Simulation summary

With r2SCAN, we obtain for a neutral S vacancy in GeNb3S6 (space group P63/mcm) (S-rich) an energy of formation with atoms fixed at their unrelaxed positions of 3.73 eV and a total moment difference (final − initial) of 0.0 μB.

With r²SCAN with HSE06 band edges, we obtain for a Nd-on-Cu substitution in CuGa2AsS2 (space group I-4m2) (growth conditions most conducive to defect formation) (remark: further charges may be stable) a defect formation energy at mid-gap of 2.39 eV.

Calculations on the Zr_Lu defect in X1-LSO (site 4e at 0.36 0.14 0.01) with r²SCAN with HSE06 band edges yield a PL FWHM (300 K, hole capture, initial charge 0) of 0.70 eV.

With r2SCAN, we obtain for RuP3O9 (space group P-1, #2) a ΔE_f of -2.01 eV per atom.

With r2SCAN, we obtain for copper dissolved at low concentration in epsilon-Ag3Sn (remark: it replaces Ag) a dissolution enthalpy under solute-saturated conditions of 0.34 eV and a volume change ΔV of -5.8 Å³ per solute atom.

With HSE06, we obtain for the (010) surface of orthorhombic inverse perovskite Ca3SiO (space group Pnma, #62) (outermost layer half a plane of Ca, subsurface CaSi, from the bulk band edges) (remark: The ionisation energy lies outside the usual range, so it may be wrong) a CBM depth below vacuum of 1.45 eV.

With r2SCAN, we obtain for the (C_O–F_O) defect complex in β-gallium oxide (space group C2/m, #12) (remark: C_O–F_O(+5) may not be converged; the host may rearrange around C_O–F_O(+3)) a transition level (5+/3+) above E_v of 0.91 eV.

With r²SCAN+rVV10, we obtain for the (11-20) surface of ZnIn4P4S (space group R3m, #160) (outermost layer ZnIn4P4S, subsurface ZnIn4P4S) a surface energy γ of 0.78 J/m^2.

With r²SCAN+rVV10, we obtain for the (110) surface of rock-salt strontium sulfide (space group Fm-3m, #225) (outermost layer half a plane of SrS, subsurface SrS) a surface energy γ of 0.86 J/m^2.

Calculations on the V_H defect in C4H5AgN2 (space group P21/c, #14) (site 4e at 0.16 0.48 0.11) with r²SCAN+rVV10 with HSE06 band edges yield a number of unpaired electrons (q = +1) of 0.00, a number of unpaired electrons (q = 0) of 1 and a number of unpaired electrons (q = -1) of 0.00.

With r²SCAN with HSE06 band edges, we obtain for the Ta_i defect in beta-lithium orthotantalate (in the growth that favours it most) an E_f(q = -2, E_F = E_VBM) of 15.52 eV and an E_f(q = -3, E_F = E_VBM) of 21.33 eV.

With HSE06, we obtain for the (10-2) surface of cesium lanthanum sulfate (space group P21/c, #14) (outermost layer 2 O, subsurface O, from the bulk band edges) a CBM depth below vacuum of 1.14 eV.

With r²SCAN+rVV10, we obtain for TiSn(PO4)2 (space group P21/m, #11) a ΔE_f of -2.47 eV per atom.

Calculations on the (110) surface of Sc5ZrZn4 (space group P4/mmm) (ending in Sc5ZrZn4 over Sc5ZrZn4) with r2SCAN yield a surface energy γ of 1.39 J/m^2.

With r2SCAN, we obtain for a small electron polaron in calcium magnesium tungstate (space group P21/c, #14) an E_trap of 0.54 eV, an energy level below the conduction band minimum of 1.53 eV, an energy cost of the lattice distortion of 0.99 eV and a hopping activation energy E_a of 0.23 eV.

Calculations on the (100) surface of CaMgOS (space group Pca21) (ending in Mg over O) with r2SCAN yield a surface energy γ of 0.77 J/m^2.

With HSE06, we obtain for a random alloy of Bi2O2Te0.875Se0.125 (space group I4/mmm) a band gap to the lowest conduction band at (0.5, 0.5, 0) on the Brillouin zone boundary of 0.53 eV.

With r2SCAN, we obtain for a statistically disordered mixed crystal of Mg0.733Zn0.267SiAs2 (space group I-42d, #122) an average nearest-neighbor distance d(Mg–As) of 2.60 Å and an average nearest-neighbor distance d(Zn–As) of 2.49 Å.

Calculations on the (010) surface of barium phosphide Ba3P4 (space group Fdd2, #43) (outermost layer BaP, subsurface BaP2) with r²SCAN+rVV10 yield an offset of occupied surface levels above the VB edge of 0.15 eV and a tensile surface stress τ averaged over in-plane directions of 1.1 N/m.

Calculations on the Zr_Y defect in Y(SeO3)F (space group P21/m, #11) with r²SCAN with HSE06 band edges yield a number of unpaired electrons (q = +1) of 0.00, a number of unpaired electrons (q = 0) of 1 and a number of unpaired electrons (q = -1) of 0.00.

Calculations on Pr on Sr's site in SrAl2O4 (space group P21) (site 2a at 0.2 0 0.03) with r²SCAN with HSE06 band edges (remark: further charges may be stable; 4f levels left out) yield a donor level (+/0) above E_v of 5.05 eV and a donor level (+/0) below E_c of 0.90 eV.

With HSE06, we obtain for the (10-10) surface of ordered Hg0.5Cd0.5Te (space group P3m1, #156) (outermost layer half a plane of HgTe, subsurface CdTe, from the bulk band edges) an ionisation energy of 5.40 eV.

Calculations on the (001) surface of lithium barium copper oxide LiBa2Cu3O6 (space group Fmmm, #69) (outermost layer 2 Ba, subsurface 2 O and, on the other side, outermost layer 2 O, subsurface Li) with r2SCAN (remark: The ionisation energy lies outside the usual range, so it may be wrong) yield an average surface energy of 0.99 J/m^2, an energy of the lowest unoccupied surface state below the CBM of 0.33 eV and a tensile surface stress averaged over both faces and all in-plane directions of -0.3 N/m.

Calculations on the F_S defect in ordered MgSe0.2S0.8 (space group I4/mmm, #139) (site 4e at 0 0 0.1) with r²SCAN with HSE06 band edges yield a donor level (+/0) above E_v of 3.42 eV and a donor level (+/0) below E_c of 0.10 eV.

Calculations on a neutral Ge vacancy in Bi2GeO5 (space group Cmc21) (Ge-rich) with r2SCAN yield a formation energy E_f of 7.00 eV.

With r2SCAN, we obtain for the (20-1) surface of Sc5SiSe5 (space group C2/m, #12) (outermost layer Sc2Se3, subsurface Sc3SiSe2 and, on the other side, outermost layer Sc3SiSe2, subsurface Sc2Se3) an average surface energy of 0.62 J/m^2 and a tensile surface stress averaged over both faces and all in-plane directions of 1.3 N/m.

With r2SCAN, we obtain for the (121) surface of lutetium copper silicide Lu3Cu4Si4 (space group Immm, #71) (outermost layer Cu, subsurface Si) a tensile surface stress τ averaged over in-plane directions of 1.0 N/m.

Calculations on the N_Zn defect in cation-ordered wurtzite Zn3WN4 (site 4b at 0.25 0.33 0.5) with r²SCAN with HSE06 band edges yield an emission FWHM at 300 K for electron capture in charge state 0 of 0.52 eV.

Calculations on the Si_As defect in chalcopyrite magnesium silicon arsenide (space group I-42d, #122) (in the growth that favours it most) with r²SCAN with HSE06 band edges yield a defect formation energy at mid-gap of 1.59 eV.

Calculations on the (V_Cd–V_Cd) defect complex in zinc-blende cadmium telluride with HSE06 (remark: v_Cd–v_Cd(0) can rearrange into a lower defect; the host may rearrange around v_Cd–v_Cd(0); v_Cd–v_Cd can rearrange into a lower defect) yield a defect magnetic moment μ in the q = 0 state of 0 μB.

Calculations on the Ba_Rb defect in Rb2Li2SiO4 (space group P-1, #2) (site 2i at 0.29 0.73 0.02, in the growth that favours it most) with r²SCAN with HSE06 band edges (remark: further charges may be stable) yield a defect formation energy at mid-gap of -0.48 eV.

With HSE06, we obtain for the In_Rb defect in rubidium indium sulfide RbIn5S8 (space group C2/m, #12) (remark: further charges may be stable) a transition level (2+/0) above E_v of 1.44 eV and a transition level (2+/0) below E_c of 0.89 eV.